Calculated properties

We ran GGA-PBEsol on ZnSbO₂I (P2₁/m) and found that its average of the 4 shortest interatomic distances from the Zn site is 2.118 Å. When Ni2Al3 (I4/mmm) is calculated with LDA, the density of states N(E) averaged over approximately E_F ± 0.2 eV is 0.265 states/eV per atom. When Au₂AsPO₈ (C2) is calculated with r²SCAN, the volume per atom is 15 Å3/atom. When ordered Cs₀.₅K₀.₅InPb (P4mm) (+3.38% shear strain between [100] and [001]) is calculated with HSE06 (remark: doubtful), the density of states N(E) averaged over approximately E_F ± 0.2 eV is 0.105 states/eV per atom. We ran GGA-PBEsol on Na₅AuO₂Te (P4/mmm) and found that its electron band mass is 0.83 m_e. When MgPt₂Ni (Cmmm) (+4.5% shear strain between [010] and [100]) is calculated with r²SCAN, the density of states N(E) averaged over approximately E_F ± 0.2 eV is 0.619 states/eV per atom, the average electron speed at the Fermi level is 4.619 10⁵ m/s, the spin polarization near the Fermi level is -45.98 %, the maximum local spin moment is 0.881 Bohr magnetons, the strain-induced change in total energy is 9.745 meV/atom and the shear stress is 4.863 GPa. When WRh₃ (P6₃/mmc) is calculated with GGA-PBEsol, the ΔH_f is -0.3 eV/atom. When ordered Sn₀.₂Ge₀.₈S₀.₂Se₀.₈ (R3m) is calculated with r²SCAN, the electron band mass is 0.24 m_e. We ran GLLB-SC on Na₂Ga₂OSe₃ (C2) (-1% uniaxial strain along [010]) and found that its calculated minimum direct band gap is 3.733 eV. In experiments on Al2Si2O7 (high-pressure phase), the refractive index is 1.757 (at 589 nm, mean index, synthesised above about 100 kbar, possible OH content). When Al₂Si₂O₇ (C2/m) is calculated with HSE06+BSE, the n at 589 nm including e–h interaction is 1.805. We ran HSE06 on Ca₂Mg₃Cu (R3̄m) and found that its calculated bandgap energy is 0.0 eV. We ran LDA (VWN) on Zr₃S₄Se₂ (P3m1) and found that its calculated bandgap energy is 0.5 eV. When InAl3Bi4 (P3m1) (on the lattice of InAl3Sb4) is calculated with rev-vdW-DF2, the lowest Γ-point phonon frequency excluding acoustic modes (imaginary reported as negative) is 14.76 cm⁻¹. We ran rMS-RPBEl on Ba₃Y (Fm3̄m) and found that its volume per atom is 54 Å3/atom. When Be₃Hg₂ZnS₆ (P3m1) is calculated with LDA (remark: doubtful: the gap is so narrow that the bands may be inverted), the reciprocal of the direction-averaged inverse hole effective mass is 0.408 m_e. We ran LDA on CuHg2GaTe3S (P1) and found that its ΔH_f is -0.3 eV/atom.